Calculated properties

Task: estimate the DFT (LDA) result for trigonal MgHg$_{2}$S$_{3}$ [P3m1, no. 156] (remark: doubtful: it includes the strain energy of another functional's geometry).
Answer: energy of formation -0.65 eV/atom